Simulation summary

NaO2Sb (space group C2/c, monoclinic) by PBE → average volume per atom 16.3 A^3/atom
Cl5Cs3Zn (space group I4/mcm, tetragonal) by r²SCAN+rVV10 → mass density 3.58 g cm⁻³, energy above the convex hull of competing phases -2 meV per atom, cohesive energy 3.29 eV/atom
C2Li2O4 (space group P1, triclinic) by r2SCAN → average volume per atom 9.9 A^3/atom
AgIn3Pt2Y3 (space group P-62m, hexagonal) by r2SCAN → average volume per atom 22.0 A^3/atom
PSF3 (space group P21/c) by r²SCAN+D4 → net spin moment 0.00 μB/atom
Ca2Fe2O5 (space group C2/c, monoclinic) by r²SCAN+U → computed minimum direct band gap 2.70 eV
CuK5Sb2 (space group R-3m, rhombohedral) by r²SCAN+rVV10 → average volume per atom 34.9 A^3/atom
Mn2O6Sn (space group P42/mnm, tetragonal) by r2SCAN → computed minimum direct band gap 1.17 eV